First-principles data

Crystal & Symmetry & System & Method & Remark & Result & expt. \\
\hline
orthorhombic Ta₃W & Immm & strained +1.8% in shear between [100] and [010] & r2SCAN+rVV10+SOC & - & density of electronic states g(E) within roughly 0.2 eV on either side of the Fermi level 0.908 states/eV per atom; Fermi velocity averaged over the Fermi surface 4.872 10⁵ m/s & - \\
tetragonal Ca₅Pb₄Al & P4/mmm & at a pressure of 0.5 GPa & BEEF-vdW & - & density of electronic states g(E) within roughly 0.2 eV on either side of the Fermi level 0.406 states/eV per atom & - \\
tetragonal CrNi₆Ge & P4/mmm & - & MS0 & - & density of electronic states g(E) within roughly 0.2 eV on either side of the Fermi level 0.788 states/eV per atom; spin polarization near the Fermi level 8.28 %; largest atomic spin magnetic moment 2.414 μB & - \\
orthorhombic Co₆CuAg & Pmm2 & at a pressure of 7.5 GPa & HSE & doubtful: the cells may be in different spin or electronic states, so their differences needn't come from the stated change & density of electronic states g(E) within roughly 0.2 eV on either side of the Fermi level 0.282 states/eV per atom; spin polarization near the Fermi level -23.36 %; largest atomic spin magnetic moment 2.147 μB & - \\
Ta4Pt5Pd & P4/mmm & - & HSE & - & density of electronic states g(E) within roughly 0.2 eV on either side of the Fermi level 0.474 states/eV per atom & - \\
orthorhombic SnPd & Pnma & - & BEEF-vdW & - & density of electronic states g(E) within roughly 0.2 eV on either side of the Fermi level 0.272 states/eV per atom & - \\
TiSeTe & P21/m & on the lattice of HfSeTe & rev-vdW-DF2 & - & density of electronic states g(E) within roughly 0.2 eV on either side of the Fermi level 0.485 states/eV per atom & - \\
monoclinic Co₃Ag₂Cu₂ & Cm & - & GGA-PBEsol & - & density of electronic states g(E) within roughly 0.2 eV on either side of the Fermi level 0.949 states/eV per atom; spin polarization near the Fermi level -63.91 %; largest atomic spin magnetic moment 1.620 μB & - \\
tetragonal TaW₄Mo₅ & P4/mmm & - & GGA-PBEsol & doubtful: the k-mesh, or the interpolation on it, may be too coarse & density of electronic states g(E) within roughly 0.2 eV on either side of the Fermi level 0.607 states/eV per atom & - \\
Heusler MnCo₂Ge & - & under biaxial strain of +1.5% in the (001) plane & GGA-PBEsol & - & density of electronic states g(E) within roughly 0.2 eV on either side of the Fermi level 0.325 states/eV per atom; Fermi velocity averaged over the Fermi surface 4.981 10⁵ m/s; spin polarization near the Fermi level 95.72 %; largest atomic spin magnetic moment 3.009 μB; MAE per atom (> 0 for easy axis) -0.009 meV atom⁻¹; E_MCA/V (easy axis positive) -0.131 MJ/m³ & unstrained MnCo2Ge (Fm-3m): ordered moment 3.61 μB (for Mn, spin moment, neutron scattering) \\
B1 InN & - & - & GGA-PBEsol & - & density of electronic states g(E) within roughly 0.2 eV on either side of the Fermi level 0.021 states/eV per atom & - \\
cubic VCrMnGe & F4̄3m & -1.2% strain applied along the [110] axis & WC & doubtful & density of electronic states g(E) within roughly 0.2 eV on either side of the Fermi level 0.847 states/eV per atom; Fermi velocity averaged over the Fermi surface 2.007 10⁵ m/s; element-resolved orbital moment for the most magnetic element 0.013 μB & - \\